FeIrRhGe (F-43m) / HISS / volume: 13.5 Å³ per atom
Pd3AuSn2 (P-3m1) / HISS / volume: 17.1 Å³ per atom